Simulation summary

According to PBEsol, the BaIr2Sn2(100) surface [I4/mmm, no. 139] (8.9 Å film) has a mean distance to the nearest neighbour of 2.749 Å, a distance between the film's outermost nuclei of 7.841 Å and a shortest distance between two atoms of 2.591 Å.

According to BEEF-vdW, the IrNiSn4(101) surface [P4/mmm, no. 123] (7.2 Å film) (remark: doubtful: it includes the strain energy of another functional's geometry) has a surface energy of 0.58 J/m².

At the PET-OMat-S (machine-learned potential) level, CaAu3Zn3 [P63/m, no. 176] shows a lowest optical phonon at the zone centre (negative if imaginary) of 25.80 cm⁻¹.

At the r²SCAN level, SrPdTe [P-6m2, no. 187] shows a formation energy of -1.30 eV per atom.

According to PBEsol, La3PdGe3 [Imm2] has a lowest optical phonon at the zone centre (negative if imaginary) of 40.48 cm⁻¹.

At the HSE06 level, a hafnium-on-cobalt substitution in C15 NbCo2 (1 in 16) shows a density of states within about 0.4 eV of the Fermi level of 0.823 states/eV per atom.

According to SOGGA, a molybdenum-on-titanium substitution in TiV7 [R-3m, no. 166] (1 in 4) has a density of states within about 0.4 eV of the Fermi level of 1.587 states/eV per atom.

At the r²SCAN+SOC level, the Hf2RhAu3(110) surface [P4mm, no. 99] (9.8 Å film) (remark: doubtful: it includes the strain energy of another functional's geometry) shows a surface energy of 1.48 J/m².

At the r²SCAN level, an aluminum-on-mercury substitution (site 2 of 2) in CdHg3Zn4Te8 [Pmm2, no. 25] (1 in 6) shows a substitution energy of 0.14 eV.

According to r²SCAN, the NaBeP(100) surface [P4/nmm, no. 129] (5.6 Å film) has an ionization potential of 3.92 eV.

At the r²SCAN+D3(BJ) level, a 2D sheet of ZrS2Br2 shows an ionization potential of 6.43 eV.

At the N12 level, NiNb2S6 [C2/m] shows a density of states within about 0.4 eV of the Fermi level of 0.188 states/eV per atom.

According to PBEsol, the FrNaH2(100) surface [P4/nmm, no. 129] (9.0 Å film) has a surface energy of 0.23 J/m².

According to HLE16, the (100) surface of CaHOF [Pmn21] (10.6 Å film) has a calculated smallest direct gap of 5.705 eV.

At the r²SCAN level, a neutral Au-on-Ag antisite (next to 7 Ag, 2 Au and 2 Sn) in Au3Ag7Sn [P3m1] (33-atom cell) shows a mean outward shift of the defect site's first shell of neighbours of 0.002 Å and a largest shift of a host atom of 0.026 Å.

Experiment gives GaAs (F-43m) an electron affinity of 4 eV (single crystal, (100) face, photoemission yield spectroscopy). According to SCAN+rVV10, the gallium arsenide(100) surface [P42/mnm, no. 136] (13.8 Å film) has an electron affinity of 4.14 eV.

According to rVV10, a niobium-on-molybdenum substitution in molybdenum oxytetrachloride [I4, no. 79] (1 in 4) has a net spin moment of the cell of 0.995 μB and a largest spin moment on one atom of 0.140 μB.

According to OFR2, a neutral missing hafnium atom (20-fold site) in Hf3Pd2Al7 [C2/m, no. 12] (36-atom cell, from the pure elements) (remark: doubtful: it includes the strain energy of another functional's geometry) has a formation energy of 3.27 eV.

At the PET-OMat-S+D3(BJ) (machine-learned potential) level, BiSb5Se9 [Cm, no. 8] shows a formation energy of -0.30 eV per atom.

According to PBEsol, a gold-on-copper substitution (next to 12 Cu) in AgCu4 [I4/mmm, no. 139] (1 in 20) has a density of states within about 0.4 eV of the Fermi level of 0.278 states/eV per atom.

According to r²SCAN, the MnFe3Ni(100) surface [I4mm, no. 107] (9.7 Å film) has a net magnetic moment of 2.64 μB per atom.

At the PBEsol level, Pt5Cu [P4/mmm] shows a density of states within about 0.2 eV of the Fermi level of 1.538 states/eV per atom.

At the r²SCAN level, the CdHgSeTe(11-20) surface [R3m, no. 160] (6.7 Å film) shows an electron affinity of 4.29 eV.

According to PBEsol, the MoCr8(101) surface [I4/mmm, no. 139] (5.4 Å film) has a density of states within about 0.2 eV of the Fermi level of 1.373 states/eV per atom.